| Formula | Space group | Case | Functional | Tensile surface stress averaged over directions [N/m] |
|---|---|---|---|---|
| AgIn2AsS2 | I-4m2 | (100) surface, ending in AgIn2AsS2 over AgIn2AsS2 | r²SCAN+rVV10 | 0.4 |